| Crystal | Symmetry | Case | Functional | Remark | Result |
|---|---|---|---|---|---|
| TlAlNAs | R3m | - | HISS | - | density of states N(E) averaged over approximately E$_{F}$ ± 0.2 eV 0.189 states/eV per atom |
| NiAuIn$_{4}$ | P4/mmm | - | HSE06 hybrid DFT | - | density of states N(E) averaged over approximately E$_{F}$ ± 0.2 eV 0.290 states/eV per atom |
| Hf$_{4}$ZnAlN$_{2}$ | P$\bar{6}$m2 | - | HSE06 hybrid DFT | - | density of states N(E) averaged over approximately E$_{F}$ ± 0.2 eV 0.230 states/eV per atom |
| Y$_{3}$CuZn$_{2}$ | P$\bar{3}$m1 | - | DFT-LDA | - | density of states N(E) averaged over approximately E$_{F}$ ± 0.2 eV 1.062 states/eV per atom |
| Nb$_{5}$Ta$_{2}$ | R$\bar{3}$m | - | DFT (PBEsol) | - | density of states N(E) averaged over approximately E$_{F}$ ± 0.2 eV 1.437 states/eV per atom; G$_{H}$ 44.48 GPa; Young's modulus (Voigt–Reuss–Hill average) 123.8 GPa; elastic modulus C$_{11}$ 247.4 GPa; elastic modulus C$_{12}$ 152.0 GPa; elastic modulus C$_{13}$ 169.0 GPa |
| Zn2Al | Cmmm | on the lattice of Ag2Al | SCAN+rVV10 | doubtful: it relaxed to a cell whose proportions differ from the given one's by over 8% | density of states N(E) averaged over approximately E$_{F}$ ± 0.2 eV 0.332 states/eV per atom |
| Pb4Ge3Sn | P3m1 | - | r2SCAN meta-GGA | - | density of states N(E) averaged over approximately E$_{F}$ ± 0.2 eV 0.261 states/eV per atom |
| TiCo2ZnGe2 | P-3m1 | - | vdW-DF2 | - | density of states N(E) averaged over approximately E$_{F}$ ± 0.2 eV 0.830 states/eV per atom |
| In$_{2}$PbBi$_{2}$ | C2/m | - | DFT-LDA | doubtful | density of states N(E) averaged over approximately E$_{F}$ ± 0.2 eV 0.376 states/eV per atom |
| HfTa$_{2}$Al$_{4}$ | I4/mmm | - | HSE06 hybrid DFT | doubtful: the average over energy may be far from the value at the Fermi level itself, and can even change the other way | density of states N(E) averaged over approximately E$_{F}$ ± 0.2 eV 0.227 states/eV per atom |
| TaNi$_{6}$Ga | P4/mmm | - | r2SCAN meta-GGA | - | density of states N(E) averaged over approximately E$_{F}$ ± 0.2 eV 0.238 states/eV per atom |
| Mn$_{2}$Co$_{3}$In | Cmmm | - | r2SCAN meta-GGA | - | density of states N(E) averaged over approximately E$_{F}$ ± 0.2 eV 0.553 states/eV per atom; near-E$_{F}$ spin polarization -9.65 %; max. atomic spin moment m$_{s}$ 3.430 μB |
| Sc4SnN2Se | P-6m2 | on the lattice of Sc4SnC2Se | HISS | - | density of states N(E) averaged over approximately E$_{F}$ ± 0.2 eV 0.304 states/eV per atom |
| CoPSe | Pmn2$_{1}$ | - | optB86b-vdW | - | density of states N(E) averaged over approximately E$_{F}$ ± 0.2 eV 0.103 states/eV per atom |
| CdGeN$_{2}$ | R$\bar{3}$m | - | WC | - | density of states N(E) averaged over approximately E$_{F}$ ± 0.2 eV 0.179 states/eV per atom; average Fermi velocity 2.620 10⁵ m/s |
| LaZrCo2Si2 | P-3m1 | -3% biaxial strain in the (0001) plane, other dimensions held | OFR2 | - | density of states N(E) averaged over approximately E$_{F}$ ± 0.2 eV 0.838 states/eV per atom |